Simulation summary

* tetragonal AgRu2Nb in P4/mmm: r²SCAN ΔH_f 0.11 eV per atom
* Rb2NaSbO4 in I-4: HSE ΔH_f -1.59 eV per atom
* monoclinic Hg2CdS2Se in C2: r2SCAN+rVV10 ΔH_f -0.41 eV per atom
* AuSnSb in P-43m: PBEsol+D3(BJ) (remark: doubtful: it includes the strain energy of another functional's geometry) ΔH_f -0.04 eV per atom
* monoclinic PdNiSr2Te4 in C2/m: r²SCAN ΔH_f -0.96 eV per atom
* cubic TiHfPb2O6 in Fm-3m: RPA@r2SCAN ΔH_f -2.60 eV per atom
* rhombohedral Al2In3As5 in R-3m: MS1 ΔH_f -0.12 eV per atom
* WSn2 in Fddd: GGA-PBEsol ΔH_f 0.14 eV per atom